First-principles data

Crystal; Space group; Case; Theory; Remark; Result
PdAg2Sn4; C2/m; -; rev-vdW-DF2; -; D(E) averaged from about 0.2 eV below to about 0.2 eV above EF 0.413 states/eV per atom
SrCo3V4O12; Im-3; -; PET-OMat-S (machine-learned potential); without LO-TO splitting; highest Γ-point phonon frequency 697 cm⁻¹
Ca2UP2O10; C2/m; -; HISS; -; "computed Eg (direct) 5.343 eV; hole effective mass (harmonic mean over directions) 2.830 m₀"
YAgAl; P-6m2; -; HSE12s; -; mean atomic volume 21.9 Å³/atom
NiMnGe; P63/mmc; 90-degree spiral spin configuration; rVV10; -; net spin moment 0.00 Bohr magnetons per atom
Co2Mo3Nb4; P-3m1; -; MS-PBEl; -; "D(E) averaged from about 0.2 eV below to about 0.2 eV above EF 0.861 states/eV per atom; electron spin polarization in an energy window around EF 24.68 %; largest local magnetic moment (spin contribution) 1.509 Bohr magnetons"
Al2Cr5Ti; P-4m2; -; DFT-r2SCAN; -; mean atomic volume 12.5 Å³/atom
Y2Mg3O6; R3m; -; MACE-MPA-0 (machine-learned potential); -; "Hill-averaged shear modulus GH 45.38 GPa; Hill Young's modulus EH 118.3 GPa; single-crystal elastic constant C11 176.9 GPa; single-crystal elastic constant C12 98.01 GPa; single-crystal elastic constant C13 59.06 GPa; single-crystal elastic constant C33 137.6 GPa"